{"compound": "amorphous In-Ga oxide (In:Ga = 1:5)", "system": "Ga atom (bonded to 4 O; 3.36 Å from the defect) at an O vacancy (charge 0; the missing O was bonded to 3 Ga; nearest metals Ga at 1.4 Å, Ga at 1.8 Å, Ga at 2.2 Å, Ga at 3.4 Å and Ga at 3.4 Å)", "method": "r2SCAN", "remark": "such values missed their lab check; a learned potential made the glass", "nuclear quadrupole coupling constant C_Q of ⁷¹Ga [MHz]": 24.7, "quadrupole asymmetry parameter η": 0.36}
{"compound": "TiN", "space_group": "Fm-3m", "system": "ordered alloy with Cl on 1 of 8 N sites, neutral Ti8N7Cl cell of symmetry Fm-3m, in tension along [100], other stresses relaxed", "method": "PBEsol", "Cauchy stress at 1% tensile strain [GPa]": 4.94, "Cauchy stress at 2.5% tensile strain [GPa]": 11.3, "Cauchy stress at 5% tensile strain [GPa]": 19.1, "Cauchy stress at 7.5% tensile strain [GPa]": 23.7, "Cauchy stress at 10% tensile strain [GPa]": 26.0, "Cauchy stress at 12.5% tensile strain [GPa]": 27.2}
{"compound": "gaseous Ta(NEt)H3", "system": "name: (ethylimido)trihydridotantalum", "method": "binary-encounter-Bethe (BEB) theory on G0W0 levels//ωB97X-D3(BJ)", "remark": "not checked against measurements", "σ_max (total electron-impact ionization) [Å²]": 14.7, "peak position of the electron-impact ionization cross section [eV]": 69}
{"compound": "the aqueous conversion of [Fe(C3H3O4)(H2O)5]⁺ (octahedral, quintet, ligand bound by 1 carboxyl O, protonated at carboxyl O) to [Fe(C3H3O4)(H2O)3]⁺ (trigonal bipyramidal, quintet, ligand bound by 2 carboxyl O, protonated at carboxyl O)", "system": "balanced by liquid water; ligand, in any protonation state: malonate", "method": "r2SCAN-D4/SMD//B3LYP-D4 with no outer waters", "remark": "not checked against measurements", "standard Gibbs energy change (ΔG°, 25 °C) [kJ/mol]": 10.7}
{"compound": "otherwise H-covered 3C-SiC(001) (2 × 1)", "system": "band of the Si-C stretch of CH bonded to C and Si (mixed with the motion of the slab's own bonds; 2 modes per cell) at the reacting site after the step C2H2(g) → C2H2* (at the two atoms of one dimer (bare Si and bare Si)), cell area 1.5 nm²", "method": "r2SCAN+rVV10", "remark": "not checked against measurements; the product may have lower forms", "infrared intensity per cell for polarization perpendicular to the surface [km/mol]": 10}
{"compound": "ZrO2:Ga (Pca2₁, 6.25% cation-site substitution, 1.56% of O sites vacant for charge balance)", "system": "film orientation (001), biaxial strain -3%, one Zr30Ga2O63 SQS, switching path: uniform, via Pbcm, oxygen through the cation planes", "method": "HSE06 on r2SCAN+rVV10 geometries", "calculated band gap E_g (at the transition state) [eV]": 4.97}
{"compound": "hexagonal La2O3", "space_group": "P-3m1", "system": "Al on La's site next to Si on La's site, charge -1", "method": "r2SCAN", "remark": "such values missed their lab check", "initial-state O 1s core-level binding energy shift relative to the pristine crystal for an atom 3.7 Å from the defect center [eV]": -0.36, "initial-state O 1s core-level binding-energy shift relative to the perfect crystal (single atom 4.1 Å from the defect center, lower value of the 2 inequivalent sites at that distance) [eV]": 0.02, "O 1s BE shift vs. defect-free bulk in the initial-state approximation (single atom 4.1 Å from the defect centre, higher-valued of 2 environments at this distance) [eV]": 0.64, "initial-state O 1s core-level binding energy shift relative to the pristine crystal for an atom 4.2 Å from the defect center [eV]": -0.46, "initial-state O 1s core-level binding energy shift relative to the pristine crystal for an atom 5.1 Å from the defect center [eV]": -0.38}
{"compound": "grain boundary diffusion of Cl along the Σ5 (210)[001] symmetric tilt grain boundary in fcc Cu", "method": "r2SCAN", "remark": "this method missed its lab check; may depend on the cell's width", "E_m of the Cl interstitial/interstitialcy along [1-20] [eV]": 1.05}
{"compound": "amorphous In-Ga-Zn oxide (In:Ga:Zn = 2:3:1)", "system": "O atom (bonded to 1 In and 3 Ga; 3.82 Å from the defect) at an O vacancy (charge +2; the missing O was bonded to 1 In and 2 Ga; nearest metals Ga at 2.2 Å, In at 2.2 Å, Ga at 2.8 Å, Zn at 3.0 Å and In at 3.1 Å)", "method": "r2SCAN", "remark": "such values missed their lab check; a learned potential made the glass", "nuclear quadrupole coupling constant C_Q of ¹⁷O [MHz]": -2.44, "quadrupole asymmetry parameter η": 0.61}
{"compound": "dissociation of adsorbed CHCHCCHCO into adsorbed CHCHCCHC and O on Ir(100)", "method": "harmonic transition-state theory on RPBE//rev-vdW-DF2", "log10 of the forward rate coefficient in s⁻¹ at 200 °C": -1.1, "log10 of the forward rate coefficient in s⁻¹ at 300 °C": 1.2, "log10 of the forward rate coefficient in s⁻¹ at 400 °C": 2.8, "log10 of the backward rate constant in site⁻¹ s⁻¹ at 300 °C and unit coverages": 4.9}
{"compound": "amorphous InGaZnO4 cooled from the melt at 3 K/ps", "system": "O atom (neighbours Ga at 1.82 Å (which has 4 O), Zn at 2.03 Å (4 O), In at 2.10 Å (6 O)), quenched structure 5, no defects, broadening of 1 eV, energy axis shifted so the ZnO peak matches experiment", "method": "r2SCAN with half a core hole", "remark": "such values missed their lab check; a learned potential made the glass", "E_onset (O K-edge, σ = 0.25 Mb) [eV]": 532.15, "E_centroid (O K-edge XAS, 528–548 eV) [eV]": 538.74, "1st peak energy in O K-XANES (of 2 peaks) [eV]": 534.9, "O K-edge absorption peak energy (2nd of 2 peaks) [eV]": 538.7}
{"compound": "the reaction RuO3(OH)* → RuO4* + H* on Al/Ru-terminated RuAl(110)", "method": "r2SCAN+rVV10//rev-vdW-DF2", "remark": "the same calculation in rev-vdW-DF2 missed its lab check; the slab's lower magnetic state isn't used", "E_TS − E_IS, with the adsorbed reactant as initial state [eV]": 0.97}